{"formula": "ZrHfInC", "sg": "P-6m2", "case": "on the lattice of ZrTiInC", "xc": "LAK", "N(E) within ~0.2 eV of E_F [states/eV per atom]": 0.244}
{"formula": "orthorhombic Co₃Ag", "sg": "Pmmm, No. 47", "xc": "DFT (LDA)", "N(E) within ~0.2 eV of E_F [states/eV per atom]": 1.091, "⟨v_F⟩ [10⁵ m/s]": 2.801, "spin polarisation near the Fermi level [%]": -71.84, "highest spin magnetic moment among all atomic sites [Bohr magnetons]": 1.700}
{"formula": "trigonal NbBGe₂", "sg": "P3m1, No. 156", "case": "in the VBGe₂ lattice", "xc": "DFT (PBEsol)", "N(E) within ~0.2 eV of E_F [states/eV per atom]": 0.065}
{"formula": "η-AuSn4", "sg": "Ccce", "xc": "DFT (r2SCAN)", "N(E) within ~0.2 eV of E_F [states/eV per atom]": 0.395}
{"formula": "hexagonal Ni₃Pd₃GeSi₂", "sg": "P6̄, No. 174", "case": "-2% biaxial strain parallel to (0001)", "xc": "WC", "N(E) within ~0.2 eV of E_F [states/eV per atom]": 0.272, "average in-plane stress (tensile positive) [GPa]": -3.670}
{"formula": "trigonal MoHfSe₃Te", "sg": "P3m1, No. 156", "case": "under +3.38% shear between [112̄0] and [0001]", "xc": "r2SCAN+rVV10", "N(E) within ~0.2 eV of E_F [states/eV per atom]": 0.282, "strain energy [meV atom⁻¹]": 0.761, "shearing stress [GPa]": 0.278}
{"formula": "rhombohedral CdPbTe₂", "sg": "R3̄m, No. 166", "case": "+1.2% axial strain in the [0001] direction", "xc": "DFT (LDA)", "N(E) within ~0.2 eV of E_F [states/eV per atom]": 0.155, "⟨v_F⟩ [10⁵ m/s]": 5.211, "strain energy [meV atom⁻¹]": 0.573, "σ_uniaxial (tensile > 0) [GPa]": 0.528}
{"formula": "orthorhombic VTiO₄", "sg": "Cmmm, No. 65", "case": "under biaxial strain of +3% in the (001) plane, other dimensions fixed", "xc": "DFT (LDA)", "remark": "doubtful: the average over energy may be far from the value at the Fermi level itself, and can even change the other way", "N(E) within ~0.2 eV of E_F [states/eV per atom]": 0.471}